DFT results

Q: What does WC give for a thin (10-10)-oriented layer of cadmium selenide (thickness: approx. 11 Å)?
A: The electron affinity χ is 4.50 eV.

Q: What does DFT (r2SCAN) give for LaThRu6B4 (space group P6/mmm)?
A: The compression modulus is 232 GPa.